r²SCAN+rVV10 predicts that K2Ce2MgSe6 (space group C2/m) has a mean Bader effective charge QB of K of 0.81 e, a mean Bader effective charge QB of Ce of 1.86 e, a mean Bader effective charge QB of Mg of 1.69 e and a mean Bader effective charge QB of Se of -1.17 e. hybrid DFT (HSE06) predicts that In₂NpO₈Tl (space group Cmmm) has a computed Eg (direct) of 2.69 eV, a computed band-gap energy (incl. SOC) of 2.12 eV and a computed lowest direct bandgap including spin-orbit interaction of 2.14 eV. r²SCAN shifted to the HSE06 gap + SOC predicts that CdClTeTl (space group P3m1) has a computed onset–gap separation (E_onset − E_gap) of 0.02 eV, a direct-transition absorption onset at α = 10 × 10⁴ cm⁻¹ of 2.91 eV, an optical absorption coefficient for vertical transitions at a wavelength of 589 nm of 0.00 per μm and an ideal solar cell efficiency for a 0.5 μm thick absorber with direct absorption only of 17.8 %. DFT (r2SCAN) gives Au₃In₄Sr (space group P4/mmm) a mean Bader basin volume V_Bader of Sr of 20.5 Å^3, a mean Bader basin volume V_Bader of Au of 28.5 Å^3 and a mean Bader basin volume V_Bader of In of 22.3 Å^3. DFT (r2SCAN) predicts that Cu2ZnAl (space group P4/mmm) has an ε2 at 0.5 eV excluding the intraband (Drude) term of 28, an ε2 at 0.75 eV excluding the intraband (Drude) term of 15, an ε2 at 1 eV excluding the intraband (Drude) term of 3.9, an ε2 at 1.25 eV excluding the intraband (Drude) term of 1.8, an ε2 at 1.5 eV excluding the intraband (Drude) term of 2.8 and an ε2 at 2 eV excluding the intraband (Drude) term of 27. r²SCAN+U predicts that Mn9Fe4O24 (space group Cm) has an occupation n_3d per Mn atom of 4.8, a Mn 3d-band center vs. VBM (occupied states) of -4.50 eV, an occupation n_3d per Fe atom of 5.7, a Fe 3d-band center vs. VBM (occupied states) of -5.82 eV, an occupation n_2p per O atom of 4.9 and an O 2p-band center vs. VBM (occupied states) of -3.43 eV. DFT (r2SCAN) gives MgRuSb (space group Pnma) an optical absorption per unit volume of a small spherical particle in water between 400 and 700 nm of 14 μm²/μm³ and an optical absorption per unit volume of a small spherical particle in water between 700 and 1350 nm of 4.9 μm²/μm³. r²SCAN+rVV10 gives C₂₅H₂₈N₂O₁₂S₂ (space group P1) a volume of 9.5 Å³ per atom.